Compound & Method & Remark & Activation enthalpy at 298 K (one step) [kJ/mol] \\
\hline
the gas-phase reaction Nb(N(CH3)2)5 → NbH(N(CH3)2)4 + CH3NCH2 & ωB97M-V//PBE0-D3(BJ) & this method missed its lab check on main-group barriers; the saddle lies below the separated products & 146.4 \\